Calculated properties

In2GaP3 (I-4m2), (100) surface, 6.1 Å film
functional: DFT-PBE
surface energy: 0.66 J/m^2

GaAlNAs (No. 160), sulfur atom occupying an arsenic lattice site, on 1 of 7 sublattice sites
functional: DFT (LDA)
substitution energy: -1.85 eV

TaWGeSi3 (No. 38)
functional: PET-OMat-S (machine-learned potential)
heat of formation: -0.26 eV/atom

CsRbLiInCl6 (F-43m), Cd substituting for In, 1 in 4
functional: DFT-PBEsol
a-axis lattice constant: 10.17 Å
average nearest-neighbor distance at the 6-coordinate dopant site: 2.611 Å
atomic volume change ΔΩ/Ω0: 0.286 %

Sc2BiO4Cl (No. 123), phosphorus atom occupying an oxygen lattice site, P doping level: 25%
functional: MS2
remark: doubtful: the moment doesn't fit the electron count, so bands are partly filled on this k-mesh
total spin magnetic moment of the cell: 0.753 μB
largest single-site spin moment (m_max): 0.218 μB

ScInO3 (No. 155), neutral indium interstitial, 40-atom simulation cell, with respect to the elemental phases
functional: DFT (LDA)
remark: doubtful: it includes the strain energy of another functional's geometry
formation energy: 5.42 eV

Pt3Au2Ag (No. 38)
functional: TPSS
density of states N(E) averaged over approximately EF ± 0.4 eV: 0.526 states/eV per atom

WAlN2 (P3m1), (11-20) surface, 4.5 Å film
functional: DFT-PBE
density of states N(E) averaged over approximately EF ± 0.2 eV: 0.241 states/eV per atom